At the DFT-r2SCAN level, Zr2Au (I4/mmm) shows a mean atoms-in-molecules (AIM) basin volume for Zr of 17.9 Å³ and a mean atoms-in-molecules (AIM) basin volume for Au of 25.8 Å³.
According to DFT-r2SCAN, Hf₃Nb₂Ge₃ (P6₃/mcm, No. 193) has a mean atoms-in-molecules (AIM) basin volume for Hf of 16.6 Å³, a mean atoms-in-molecules (AIM) basin volume for Nb of 15.5 Å³ and a mean atoms-in-molecules (AIM) basin volume for Ge of 21.4 Å³.
According to DFT-r2SCAN, V₆Ru₅Ir (P2/m, No. 10) has a mean atoms-in-molecules (AIM) basin volume for V of 9.3 Å³, a mean atoms-in-molecules (AIM) basin volume for Ru of 17.3 Å³ and a mean atoms-in-molecules (AIM) basin volume for Ir of 19.7 Å³.
At the r2SCAN+rVV10 level, CsThBr₅ (C2/c, No. 15) shows a mean atoms-in-molecules (AIM) basin volume for Cs of 40.3 Å³, a mean atoms-in-molecules (AIM) basin volume for Th of 21.5 Å³ and a mean atoms-in-molecules (AIM) basin volume for Br of 41.3 Å³.
According to DFT-r2SCAN, MgCuAu₂ (Fm3̄m, No. 225) has a mean atoms-in-molecules (AIM) basin volume for Mg of 5.3 Å³, a mean atoms-in-molecules (AIM) basin volume for Cu of 12.2 Å³ and a mean atoms-in-molecules (AIM) basin volume for Au of 22.9 Å³.
According to r2SCAN+rVV10, Co₂VTe₃ (P2₁/m, No. 11) has a mean atoms-in-molecules (AIM) basin volume for Co of 12.8 Å³, a mean atoms-in-molecules (AIM) basin volume for V of 11.0 Å³ and a mean atoms-in-molecules (AIM) basin volume for Te of 32.3 Å³.
At the DFT-r2SCAN level, BaLaAu₃ (Cmcm, No. 63) shows a mean atoms-in-molecules (AIM) basin volume for Ba of 26.4 Å³, a mean atoms-in-molecules (AIM) basin volume for La of 23.6 Å³ and a mean atoms-in-molecules (AIM) basin volume for Au of 30.6 Å³.
According to DFT-r2SCAN, LaYCo₆ (R3m, No. 160) has a mean atoms-in-molecules (AIM) basin volume for La of 19.9 Å³, a mean atoms-in-molecules (AIM) basin volume for Y of 14.7 Å³ and a mean atoms-in-molecules (AIM) basin volume for Co of 14.6 Å³.
According to DFT-r2SCAN, RhIr₂Pt (P4mm, No. 99) has a mean atoms-in-molecules (AIM) basin volume for Rh of 13.4 Å³, a mean atoms-in-molecules (AIM) basin volume for Ir of 14.3 Å³ and a mean atoms-in-molecules (AIM) basin volume for Pt of 15.5 Å³.
At the r2SCAN+rVV10 level, Ba3GaAs (C2/m) shows a mean atoms-in-molecules (AIM) basin volume for Ba of 35.3 Å³, a mean atoms-in-molecules (AIM) basin volume for Ga of 37.2 Å³ and a mean atoms-in-molecules (AIM) basin volume for As of 44.1 Å³.
At the DFT-r2SCAN level, Sr₃Pd₄In₂ (C2/m, No. 12) shows a mean atoms-in-molecules (AIM) basin volume for Sr of 20.7 Å³, a mean atoms-in-molecules (AIM) basin volume for Pd of 27.6 Å³ and a mean atoms-in-molecules (AIM) basin volume for In of 26.9 Å³.
According to DFT-r2SCAN, K3NaRe2O9 (P63/mmc) has a mean atoms-in-molecules (AIM) basin volume for K of 19.1 Å³, a mean atoms-in-molecules (AIM) basin volume for Na of 7.8 Å³, a mean atoms-in-molecules (AIM) basin volume for Re of 8.9 Å³ and a mean atoms-in-molecules (AIM) basin volume for O of 15.6 Å³.
At the DFT-r2SCAN level, ScRu₂Bi (Fm3̄m, No. 225) shows a mean atoms-in-molecules (AIM) basin volume for Sc of 9.9 Å³, a mean atoms-in-molecules (AIM) basin volume for Ru of 19.1 Å³ and a mean atoms-in-molecules (AIM) basin volume for Bi of 19.5 Å³.
According to DFT-r2SCAN, Ru₂IrO₆ (P321, No. 150) has a mean atoms-in-molecules (AIM) basin volume for Ru of 10.7 Å³, a mean atoms-in-molecules (AIM) basin volume for Ir of 11.9 Å³ and a mean atoms-in-molecules (AIM) basin volume for O of 10.1 Å³.
At the DFT-r2SCAN level, CaYPdAg (F4̄3m, No. 216) shows a mean atoms-in-molecules (AIM) basin volume for Ca of 13.6 Å³, a mean atoms-in-molecules (AIM) basin volume for Y of 16.9 Å³, a mean atoms-in-molecules (AIM) basin volume for Pd of 30.9 Å³ and a mean atoms-in-molecules (AIM) basin volume for Ag of 28.9 Å³.
At the DFT-r2SCAN level, Sr₂IrCuGa₄ (Amm2, No. 38) shows a mean atoms-in-molecules (AIM) basin volume for Sr of 19.7 Å³, a mean atoms-in-molecules (AIM) basin volume for Ir of 25.9 Å³, a mean atoms-in-molecules (AIM) basin volume for Cu of 17.8 Å³ and a mean atoms-in-molecules (AIM) basin volume for Ga of 21.3 Å³.